clean Cu(111) surface, reaction Hf(NMe2)4 → C8H23HfN4* + H* (by C-H scission; Hf(NMe2)4 = tetrakis(dimethylamido)hafnium) at a full inhibitor layer of diethyl sulfide (bound by Et2S → C4H9S* + ½ H2; 2.7 per nm²), cell footprint 1.48 nm²
functional: r2SCAN+rVV10
remark: not checked against measurements; the inhibitors move aside, over an unknown barrier
transition-state energy (relative to the separated reactants): 0.76 eV
activation barrier (from the adsorbed state): 1.52 eV

RuCp2 adsorbed on Ru(0001), with a full layer of H in fcc hollows, non-dissociative adsorption, θ = 0.99 nm⁻²
functional: vdW-DF2
remark: not checked against measurements
adsorption energy (negative if bound): -0.52 eV